optPBE-vdW run on tetragonal MgTi₂Mo (110) surface (P4/mmm, tetragonal), 11.4 Å thick film finished: DOS within ~0.2 eV of E_F = 1.289 states/eV per atom
HSE06 hybrid DFT run on monoclinic Hf₂NiGe₂ (010) surface (C2/m, monoclinic), 5.9 Å thick film finished: calculated band gap E_g = 0.00 eV
HSE06 hybrid DFT run on cubic Ta₇Nb₉ (Pm3̄m, cubic), neutral V_Nb defect (next to 1 Nb and 7 Ta), periodic cell with 32 atoms finished: DOS within ~0.4 eV of E_F = 1.040 states/eV per atom
rev-vdW-DF2 run on Cd5ZnS4Te2 (P3m1), neutral Cd vacancy (site 4 of 5), 36-atom cell, from the pure elements (remark: doubtful: it includes the strain energy of another functional's geometry) finished: defect formation enthalpy ΔH_f = 0.78 eV
rev-vdW-DF2 run on Hf3TaS4Se4 (Cm), neutral Se vacancy (site 1 of 4), 24-atom cell, from the pure elements (remark: doubtful: it includes the strain energy of another functional's geometry) finished: defect formation enthalpy ΔH_f = 3.63 eV
SCAN+rVV10 run on NiAl2O4 (Imma), neutral O vacancy (next to 2 Al and 2 Ni), 28-atom cell finished: net spin magnetic moment per cell = 8 μB, max. atomic spin moment m_s = 1.655 μB
PET-OMat-S (machine-learned potential) run on monoclinic Pb₄Cd₂S₃Se₃ (C2/m, monoclinic) finished: mean atomic volume = 26.4 Å3/atom
HSE06 hybrid DFT run on RuN2 (Pnnm) finished: DOS within ~0.2 eV of E_F = 0.216 states/eV per atom
PET-OMat-S (machine-learned potential) run on tetragonal CaCoPdGe₂ (I4̄m2, tetragonal) finished: B_0 = 83 GPa
DFT (PBEsol) run on cubic Tl₂ReCl₆ (111) surface (Fm3̄m, cubic), 22.5 Å thick film (remark: not the ground state) finished: magnetic moment per atom = 0.33 μB/atom
r2SCAN+SOC run on orthorhombic CaSn₂S₄ (Ama2, orthorhombic), neutral V_S defect (2-fold site), vs. pure elements, 28 atoms/cell finished: defect formation enthalpy ΔH_f = 0.73 eV
r2SCAN meta-GGA run on rhombohedral Fe₂CoNi (112̄0) surface (R3m, rhombohedral), 7.4 Å thick film (remark: doubtful: the cells may differ in a second way, such as a distortion that only some of them made, so their differences needn't come from the stated change) finished: nearest-neighbor distance averaged over all atoms = 2.380 angstrom, slab thickness d between the centres of the outermost atoms = 6.539 angstrom, shortest nearest-neighbor distance = 2.291 angstrom
r2SCAN+rVV10 run on monoclinic La₄Fe₄Si₅Ge₃ (Cm, monoclinic) (remark: doubtful: it includes the strain energy of another functional's geometry) finished: formation energy = -0.55 eV atom⁻¹
r2SCAN meta-GGA run on trigonal Eu₂O₂S (112̄0) surface (P3̄m1, trigonal), 3.8 Å thick film finished: work function Φ = 4.54 eV
r2SCAN meta-GGA run on cubic BaPdSn (001) surface (P2₁3, cubic), 3.5 Å thick film (remark: doubtful) finished: DOS within ~0.2 eV of E_F = 0.787 states/eV per atom
r2SCAN meta-GGA run on LaZn2GaGe (P4/nmm), neutral Ge vacancy, 40-atom cell finished: average nearest-neighbor outward relaxation at the defect site = -0.289 angstrom, greatest distance moved by any host atom = 0.299 angstrom
HISS run on La3Pt2In3 (P-62m), neutral Pt-on-La antisite, 24-atom cell finished: DOS within ~0.4 eV of E_F = 0.516 states/eV per atom
r2SCAN meta-GGA run on monoclinic Pt₃Ni₅Ge₃Si₅ (Cm, monoclinic), Ru_Ni defect (next to 3 Ge, 3 Ni, 1 Pt and 3 Si), 1 in every 10 substituted finished: lattice constant a = 10.72 angstrom, cell length b = 6.960 angstrom, lattice constant c = 7.969 angstrom, average nearest-neighbor distance at the 10-coordinate dopant site = 2.594 angstrom, change in average atomic volume = 0.867 %
optB88-vdW run on monoclinic InMnI₃ (110) surface (C2/m, monoclinic), 8.5 Å thick film (remark: not the ground state) finished: E_vac − E_VBM = 5.66 eV
DFT (PBEsol) run on orthorhombic ZnV₂O₆ (Amm2, orthorhombic), neutral Znᵢ defect, periodic cell with 36 atoms finished: max. atomic spin moment m_s = 0.423 μB
r2SCAN meta-GGA run on Ni3PdCu8Si4 (Immm) finished: calculated band gap E_g = 0.00 eV
r2SCAN+SOC run on triclinic Ca₄Pd₃PtIn₂ (P1, triclinic) finished: DOS within ~0.4 eV of E_F = 0.383 states/eV per atom
SOGGA run on NbAu₂Ag, (110) surface slab, thickness ≈ 8 Å, Li substituted for the outermost Ag finished: work function Φ = 4.20 eV
rev-vdW-DF2 run on monoclinic W₂NiP₃ (100) surface (C2/m, monoclinic), 18.2 Å thick film (remark: doubtful: it includes the strain energy of another functional's geometry) finished: surface formation energy = 2.16 J/m²